CCSD(T)//PBE0-D3(BJ) gives the gas-phase reaction BH2(OEt) → BH2 + OEt (remark: not checked against measurements) a bond dissociation enthalpy at 298 K of 588.4 kJ/mol.

ωB97M(2)//PBE0-D3(BJ) gives the gas-phase reaction SnMe3(OEt) → SnMe2(OEt) + Me a bond dissociation enthalpy at 298 K of 293.5 kJ/mol.

PBE0-D3(BJ) gives the gas-phase reaction Zr(OMe)4(SMe2) → Zr(OMe)4 + Me2S (remark: not checked against measurements) a bond dissociation enthalpy at 298 K of 39.1 kJ/mol and a reaction entropy at 298 K and 1 bar of 154 J/(mol K).

PBE0-D3(BJ) gives the gas-phase reaction Co(iPr-amd)3 → Co(iPr-amd)2 + iPr-amd (iPr-amd: N,N'-diisopropylacetamidinato) (remark: not checked against measurements; the functionals disagree widely) a bond dissociation enthalpy at 298 K of 128.4 kJ/mol and a reaction entropy at 298 K and 1 bar of 303 J/(mol K).

PBE0-D3(BJ) gives the gas-phase reaction GaH2(OtBu) → GaH2 + OtBu (remark: not checked against measurements) a bond dissociation enthalpy at 298 K of 378.8 kJ/mol and a reaction entropy at 298 K and 1 bar of 168 J/(mol K).

ωB97M(2)//PBE0-D3(BJ) gives the gas-phase reaction Cu(hfac)2(NCMe) → Cu(hfac)2 + MeCN (NCMe: acetonitrile, hfac: hexafluoroacetylacetonato) (remark: this method missed its lab check) a bond dissociation enthalpy at 298 K of 43.2 kJ/mol.

ωB97M(2)//PBE0-D3(BJ) gives the gas-phase reaction SbH2(SiH3) → SbH2 + SiH3 a bond dissociation enthalpy at 298 K of 246.7 kJ/mol.

CCSD(T)//PBE0-D3(BJ) predicts that the gas-phase reaction Ni(PMe3)3 → Ni(PMe3)2 + PMe3 has a bond dissociation enthalpy at 298 K of 139.1 kJ/mol.

ωB97M(2)//PBE0-D3(BJ) gives the gas-phase reaction GaH2(CF3) → GaH2 + CF3 (remark: not checked against measurements) a bond dissociation enthalpy at 298 K of 312.8 kJ/mol.

ωB97M-V//PBE0-D3(BJ) gives the gas-phase reaction SiH3(OMe) → SiH2(OMe) + H a bond dissociation enthalpy at 298 K of 388.9 kJ/mol, a Gibbs energy of reaction at 298 K and 1 bar of 352 kJ/mol, a Gibbs energy of reaction at 500 K and 1 bar of 327 kJ/mol and a Gibbs energy of reaction at 700 K and 1 bar of 300 kJ/mol.

CCSD(T)//PBE0-D3(BJ) gives the gas-phase reaction InCl3(thf) → InCl3 + THF (thf: tetrahydrofuran) a bond dissociation enthalpy at 298 K of 114.2 kJ/mol.

ωB97M-V//PBE0-D3(BJ) gives the gas-phase reaction Ga(SiMe3)Cl2 → GaCl2 + SiMe3 (remark: not checked against measurements) a bond dissociation enthalpy at 298 K of 308.0 kJ/mol, a Gibbs energy of reaction at 298 K and 1 bar of 261 kJ/mol, a Gibbs energy of reaction at 500 K and 1 bar of 227 kJ/mol and a Gibbs energy of reaction at 700 K and 1 bar of 193 kJ/mol.